DFT results

Within r²SCAN, Re_Si in silicon carbodiimide nitride (Si2CN4) in #41 is found to have a minimum Re–N interatomic distance in charge state +2 of 1.84 Å, an off-center distance of the Re dopant, charge state +2 of 0.13 Å, a minimum Re–N interatomic distance in charge state +1 of 1.86 Å, an off-center distance of the Re dopant, charge state +1 of 0.21 Å, a minimum Re–N interatomic distance in charge state 0 of 1.89 Å and an off-center distance of the Re dopant, charge state 0 of 0.28 Å.
Within DD-RSH-CAM, Re on Y's site in YAl3N4 in Cm (an ordered alloy) is found to have a minimum Re–N interatomic distance in charge state +1 of 1.89 Å, an off-center distance of the Re dopant, charge state +1 of 0.23 Å, a minimum Re–N interatomic distance in charge state 0 of 1.95 Å, an off-center distance of the Re dopant, charge state 0 of 0.21 Å, a minimum Re–N interatomic distance in charge state -2 of 1.93 Å and an off-center distance of the Re dopant, charge state -2 of 0.51 Å.